defect complex of an oxygen vacancy and an added nitrogen atom near the a-Al2O3/a-InGaZn4O7 heterointerface, d_int = 2.2 Å (in a-InGaZn4O7, from interface #1)
functional: TASK
remark: one site in one model; the glass itself may hold the carrier; includes a wider rearrangement of the stack; the same calculation in HSE06 missed its lab check
thermodynamic charge-state transition energy (+3/+2) measured from the valence band top of amorphous InGaZn4O7: 0.86 eV
thermodynamic charge-state transition energy (+3/0) measured from the valence band top of amorphous InGaZn4O7: 0.40 eV
thermodynamic charge-state transition energy (+2/0) measured from the valence band top of amorphous InGaZn4O7: 0.17 eV

near-interfacial V_O defect containing 2 added H atoms, a-HfO2 on a-InGaZn4O7, d_int = 0.6 Å (in a-InGaZn4O7, from interface #1)
functional: TASK
remark: one site in one model; one charge is only metastable; the same calculation in HSE06 missed its lab check
thermodynamic charge-state transition energy (+2/+1) measured from the valence band top of amorphous InGaZn4O7: 3.95 eV